DFT results

At the rev-vdW-DF2 level, a monolayer of PtSe2 atop a polar Ga2Se3 monolayer isostructural with α-In2Se3 ((1×1)/(1×1) cell, lattice mismatch taken up by the polar layer, its dipole and fourfold-coordinated side facing PtSe2) (remark: not checked against measurements) shows an E_CBM(PtSe2) − E_vac(below the polar layer) of -5.414 eV.